Calculated properties

Within DFT (r2SCAN), VPt2Ag in P4/mmm is found to have a V 3d electron count per atom (filled states) of 3.8, a V 3d-band center vs. E_F (occupied states) of -2.19 eV, a Pt 5d electron count per atom (filled states) of 9.0, a Pt 5d-band center vs. E_F (occupied states) of -3.61 eV, an Ag 4d electron count per atom (filled states) of 9.8 and an Ag 4d-band center vs. E_F (occupied states) of -4.47 eV.

Ba3Nb2O9Ti in P-3m1 was studied in r²SCAN+U, where its Ba 5p electron count per atom (filled states) equals 5.9, its Ba 5p-band center vs. E_F (occupied states) equals -13.59 eV, its Ti 3d electron count per atom (filled states) equals 2.1, its Ti 3d-band center vs. E_F (occupied states) equals -4.39 eV, its Nb 4d electron count per atom (filled states) equals 2.8 and its Nb 4d-band center vs. E_F (occupied states) equals -5.57 eV.

Within r²SCAN+rVV10, Nd2PrRb3Te6 in C2/m is found to have a Te 5p electron count per atom (filled states) of 4.8 and an occupied Te 5p band center relative to the valence band maximum of -1.48 eV.

Within DFT (r2SCAN), GdAg3P2S8 in C2/c is found to have a S 3p electron count per atom (filled states) of 4.6 and an occupied S 3p band center relative to the valence band maximum of -2.91 eV.

Within DFT (r2SCAN), CuMn3Cr8Se16 in R3m is found to have a Se 4p electron count per atom (filled states) of 4.7 and a Se 4p-band center vs. E_F (occupied states) of -3.12 eV.

Within DFT (r2SCAN), ErLiSn in P6_3mc is found to have an Er 5d electron count per atom (filled states) of 2.0, an Er 5d-band center vs. E_F (occupied states) of -1.92 eV, a Sn 5s electron count per atom (filled states) of 1.4, a Sn 5s-band center vs. E_F (occupied states) of -7.35 eV, a Sn 5p electron count per atom (filled states) of 3.5 and a Sn 5p-band center vs. E_F (occupied states) of -1.90 eV.

Within DFT (r2SCAN), GeSc3Te2 in C2/c is found to have a Te 5s electron count per atom (filled states) of 1.7, a Te 5s-band center vs. E_F (occupied states) of -12.55 eV, a Te 5p electron count per atom (filled states) of 4.7 and a Te 5p-band center vs. E_F (occupied states) of -4.21 eV.

Ca2TiIr3 in P63/mmc was studied in DFT (r2SCAN), where its Ti 3d electron count per atom (filled states) equals 2.8, its Ti 3d-band center vs. E_F (occupied states) equals -2.34 eV, its Ir 5d electron count per atom (filled states) equals 8.3 and its Ir 5d-band center vs. E_F (occupied states) equals -2.60 eV.

AsGaRu2 in P4/mmm was studied in DFT (r2SCAN), where its As 4s electron count per atom (filled states) equals 1.5, its As 4s-band center vs. E_F (occupied states) equals -12.37 eV, its As 4p electron count per atom (filled states) equals 3.1 and its As 4p-band center vs. E_F (occupied states) equals -5.61 eV.

PbPuRb2Te4 in P2/m was studied in r²SCAN+rVV10, where its Rb 4p electron count per atom (filled states) equals 6.0, its occupied Rb 4p band center relative to the valence band maximum equals -11.12 eV, its Pb 6s electron count per atom (filled states) equals 1.9, its occupied Pb 6s band center relative to the valence band maximum equals -6.99 eV, its Pb 6p electron count per atom (filled states) equals 1.8 and its Pu 6d electron count per atom (filled states) equals 2.3.

Within DFT (r2SCAN), Ru5TiZr4 in P4/mmm is found to have a Zr 4d electron count per atom (filled states) of 2.9, a Zr 4d-band center vs. E_F (occupied states) of -3.00 eV, a Ti 3d electron count per atom (filled states) of 2.7, a Ti 3d-band center vs. E_F (occupied states) of -2.63 eV, a Ru 4d electron count per atom (filled states) of 7.4 and a Ru 4d-band center vs. E_F (occupied states) of -2.85 eV.

Al5GaMn4 in C2/m was studied in DFT (r2SCAN), where its Mn 3d electron count per atom (filled states) equals 5.8, its Mn 3d-band center vs. E_F (occupied states) equals -2.51 eV, its Ga 4s electron count per atom (filled states) equals 1.2, its Ga 4s-band center vs. E_F (occupied states) equals -7.13 eV, its Ga 4p electron count per atom (filled states) equals 2.4 and its Ga 4p-band center vs. E_F (occupied states) equals -3.73 eV.